{"compound": "bare Mo(110)", "system": "C atom (bonded to H and 2 C, and to Mo of the surface; C-C 1.49 Å, C-surface Mo 2.09 Å; one of 2 alike) of intact adsorbed Mo(C6H6)2, coverage 0.89 per nm²", "method": "r2SCAN ΔSCF on r2SCAN+rVV10 geometries", "remark": "its lab check passed, but had no case like this; partly dissociated, with a bond stretched by over 18%", "core-level C 1s binding energy (from the Fermi level, calibrated to one measured line) [eV]": 283.80}
{"compound": "reaction (CH3)2NNH2* → N(CH3)2* + NH2* on Ir(111) precovered with 1.9 (MeCp) per nm²", "system": "1.61 nm² surface supercell", "method": "RPBE//rev-vdW-DF2", "remark": "the clean surface's cell may differ in width", "energy of the transition state less that on the clean surface, both relative to the gas [eV]": 0.89}
{"compound": "vacancy-compensated, anion-doped Pca2₁ Hf0.5Zr0.5O2 with N on 3.12% of anion sites and 1.56% of O sites empty", "system": "one Hf16Zr16O61N2 quasi-random supercell as a single-domain (111) film, equibiaxial strain of -2%, Voigt axes set with 1 on the long axis and 3 on the polarization vector counted from the fluorite structure", "method": "r2SCAN meta-GGA", "remark": "not checked against measurements", "elastic constant C44 [GPa]": 87, "elastic constant C55 [GPa]": 90, "elastic constant C66 [GPa]": 125}
{"compound": "wurtzite gallium mononitride", "system": "B_Ga-Sc_Ga pair, charge +1, Cs symmetry, local vibrational mode: the 3rd highest of 8, mostly of atoms other than the defect's B", "method": "r2SCAN meta-GGA", "share of the mode's kinetic energy (on an N 1.53 Å from the defect's B, the higher in share of 2 such)": 0.33, "share of the mode's kinetic energy (on an N 1.53 Å from the defect's B, the lower in share of 2 such)": 0.32, "share of the mode's kinetic energy (on an N 1.49 Å from the defect's B)": 0.27, "share of the mode's kinetic energy (on the defect's B)": 0.02}
{"compound": "SiH2Cl2* scission to SiHCl2* + H* on Si-terminated CoSi2 (111) precovered by 3.4 C5H4Et (EtCp) nm⁻²", "system": "1.49 nm² surface supercell", "method": "optB88-vdW//rev-vdW-DF2", "remark": "the same calculation in rev-vdW-DF2 missed its lab check on clean surfaces' barriers; the layer has a lower arrangement that the search missed; the barrier may be too high, as the path starts above the reactants' lowest state; DFT didn't follow the whole path; the clean surface's cell may differ in width; the clean surface's value is doubtful", "energy of the transition state less that on the clean surface, both relative to the gas [eV]": 0.20}
{"compound": "interstitial hydrogen in amorphous tin zinc oxide (Sn:Zn = 1:2)", "system": "154-atom cell, configuration 2", "method": "HISS + transition-state theory with r2SCAN prefactors", "remark": "a learned potential made the glass; the activation energy is too high, to judge by measurements on In-Ga-Zn oxides", "log10 of the defect's diffusivity in cm²/s (charge +1, at 100 °C)": -21.3, "log10 of the defect's diffusivity in cm²/s (charge +1, at 200 °C)": -16.8, "log10 of the defect's diffusivity in cm²/s (charge +1, at 300 °C)": -13.8, "log10 of the defect's diffusivity in cm²/s (charge +1, at 400 °C)": -11.7}
{"compound": "transfer of one hydrogen atom from H2O* to the surface, leaving OH*, on Ru(10-15) initially covered with 1.8 Cp rings/nm²", "system": "1.69 nm² surface supercell", "method": "r2SCAN+rVV10//rev-vdW-DF2", "remark": "the same calculation in rev-vdW-DF2 missed its lab check on clean surfaces' barriers; the clean surface's cell may differ in width", "energy of the transition state less that on the clean surface, both relative to the gas [eV]": 0.35}
{"compound": "gaseous TeCl(NMe2)", "system": "name: chloro(dimethylamido)tellurium", "method": "binary-encounter-Bethe (BEB) theory on G0W0 levels//ωB97X-D3(BJ)", "remark": "not checked against measurements", "total electron-impact ionization cross section at 10 eV [Å²]": 0.619, "total electron-impact ionization cross section at 12 eV [Å²]": 1.59, "total electron-impact ionization cross section at 15 eV [Å²]": 3.83, "total electron-impact ionization cross section at 20 eV [Å²]": 7.79, "total electron-impact ionization cross section at 30 eV [Å²]": 13.1, "total electron-impact ionization cross section at 50 eV [Å²]": 16.9}